{"formula": "BaCa4Te5", "sg": "P63/mmc", "xc": "r²SCAN+rVV10", "bulk elastic modulus [GPa]": 39}
{"formula": "(1 0 1) orthorhombic Al1 Cu1 Ni2 Pt9 Zn3 surface", "sg": "Pmmm, #47", "xc": "DFT-r2SCAN", "remark": "on the NiPt5ZnAl side of (101), with the saddle 0.17 eV below the gas", "DFT-r2SCAN reaction barrier for H2O dissociation starting from the free molecule and clean surface [eV]": 0.00}
{"formula": "HfSi", "sg": "I4/mmm", "xc": "DFT-r2SCAN", "ΔHf [eV/atom]": -0.26, "experimental value": "HfSi (Pnma): formation enthalpy = -142 kJ/mol (298 K)"}
{"formula": "(0001) hexagonal Pd3 Ta1 surface", "sg": "P6_3/mmc, #194", "xc": "DFT-r2SCAN", "work function φ [eV]": 4.80}
{"formula": "orthorhombic Ce2 O5 Sr2", "sg": "Cmcm, #63", "xc": "r²SCANh", "ΔHf [eV/atom]": -3.38}
{"formula": "Li2TaAl5", "sg": "P4/mmm", "xc": "DFT-r2SCAN", "ΔHf [eV/atom]": -0.19}
{"formula": "trigonal C7 Pb1 Sn1 Ta6 Zr3", "sg": "P3m1, #156", "xc": "DFT-r2SCAN", "calculated density [g cm⁻³]": 11.34, "decomposition energy (negative if stable) [meV atom⁻¹]": 75, "cohesive energy Ec [eV/atom]": 7.58, "D(EF) [per eV per atom]": 0.32}
{"formula": "cubic In1 Ni1 Sb1", "sg": "F-43m, #216", "xc": "DFT-r2SCAN", "ΔHf [eV/atom]": -0.18}
{"formula": "NaAgSnTe2", "sg": "Pnma", "case": "interstitial H", "xc": "r²SCAN+rVV10, against HSE06's band edges", "depth of the deepest CTL from the closest band edge [eV]": 0.29, "donor transition level below the conduction band minimum [eV]": 0.62, "acceptor level position above Ev [eV]": 0.29, "formation energy of interstitial H⁺ with the Fermi level at the valence band maximum [eV]": 1.52}
{"formula": "InVO4-V", "xc": "DFT-r2SCAN", "calculated density [g cm⁻³]": 5.79, "decomposition energy (negative if stable) [meV atom⁻¹]": 56, "cohesive energy Ec [eV/atom]": 5.28, "experimental value": "InVO4 (phase not stated): density = 4.61 g/cm³ (crystalline phase)"}
{"formula": "trigonal O6 Th1 Zr2", "sg": "P-31m, #162", "xc": "DFT-r2SCAN", "calculated density [g cm⁻³]": 6.59, "decomposition energy (negative if stable) [meV atom⁻¹]": 128, "cohesive energy Ec [eV/atom]": 7.58}
{"formula": "hexagonal Cr5 N6", "sg": "P6_3/mcm, #193", "xc": "DFT-r2SCAN", "V/N [Å³/atom]": 8.7}